Computed values

## ordered In₀.₅Ga₀.₅S₀.₇₅Se₀.₂₅ [P3m1]
PET-MAD-S 1.6+D3(BJ) (machine-learned potential) results
elastic stiffness c44: 9.78 GPa
Poisson's ratio νH in the Hill approximation: 0.266

## TiNiCuZn [F-43m]
r2SCAN results
average DOS within approximately ±0.2 eV of the Fermi level: 0.759 states/eV per atom
average band velocity magnitude at EF: 3.123 10⁵ m/s
Drude plasma energy ħω_p averaged over directions: 4.102 eV
directionally averaged resistivity–mean free path product: 10.07 10⁻¹⁶ Ω m²

## K₂PdF₃Br [Amm2]
HSE06 results
theoretical E_gap: 2.7 eV

## Ir₇Rh₂ [P-31m]
MS0 results
average DOS within approximately ±0.2 eV of the Fermi level: 0.919 states/eV per atom

## Sr₂CuAg [P4/mmm]
HISS results
K0: 25 GPa

## Ti₆CN₅ [P-31m]
rSCAN results
average DOS within approximately ±0.4 eV of the Fermi level: 0.329 states/eV per atom

## Ni₃Sb [Pm-3m]
SevenNet-0 (machine-learned potential) results
formation energy per atom: -0.2 eV/atom
observed: Ni3Sb (δ, Pmmn): formation enthalpy -75.3 kJ/mol

## BaSrSi4 [F-43m]
r²SCAN+D3(BJ) results
average volume per atom: 24 Å^3/atom

## MgHgZnTe3 [Pmm2]
LDA results
theoretical E_gap: 0.6 eV

## PdAlO2 [P63/mmc]
PBEsol+DMFT results
largest lasting magnetic moment of any d shell in the paramagnetic regime: 0.074 Bohr magnetons
largest instantaneous d-shell magnetic moment: 0.879 Bohr magnetons
quasiparticle mass enhancement 1/Z: 1.239

## Ta₄AlW₅ [P4/mmm]
HSE06 results
remark: without LO-TO splitting
highest Γ-point phonon frequency: 351 cm^-1

## trigonal BaSi2 [P-3m1]
TM results
average DOS within approximately ±0.4 eV of the Fermi level: 0.377 states/eV per atom

## La₂Rh [R-3m]
optB88-vdW results
average volume per atom: 32 Å^3/atom

## V₂Co₃ [I4/mmm], external pressure of 8 GPa
r2SCAN results
average volume per atom: 11 Å^3/atom

## NbGaF₆ [P312], ε_biax = +1.6% in the (0001) plane, all other strains zero
PBEsol results
theoretical E_gap: 3.3 eV

## ordered Ge₀.₅Sn₀.₅S₀.₅Se₀.₅ [R-3m]
HSE06 results
theoretical E_gap: 0.0 eV

## TiIrCoAl [F-43m], at 12 GPa
r2SCAN results
remark: without LO-TO splitting
highest Γ-point phonon frequency: 359 cm^-1

## CaCdV₂O₇ [C2]
r2SCAN results
effective mass of electrons: 2.13 m_0

## AlS (aluminum monosulfide) [R-3m]
HSE06+D3(BJ) results
theoretical lowest direct bandgap: 3.265 eV

## YZrB4 [P6/mmm], 1 + 1 superlattice
TM results
formation energy per atom: -0.9 eV/atom

## CuAu-I ordered In₀.₅Ga₀.₅As [P-4m2], uniaxial strain ∥ [001]: +3%, transverse dimensions constant
PBEsol results
lowest zone-center optical phonon frequency (negative if imaginary): 60.23 cm^-1

## Ti2Pt2Ag2InAl [P-4m2]
r2SCAN results
ρ_calc: 10.70 g/cc
mean nearest-neighbour distance: 2.726 angstrom
lattice parameter a: 4.418 angstrom
unit cell dimension c: 6.710 angstrom
mean bond length between the Ag site and its 13 nearest neighbours: 2.909 angstrom

## AgNi2Cu3 [P6/mmm]
vdW-DF3-opt2 results
average DOS within approximately ±0.2 eV of the Fermi level: 0.645 states/eV per atom

## Sc₂SrSnO₆ [R3]
rigid-ion Morse (force field) results
average volume per atom: 13 Å^3/atom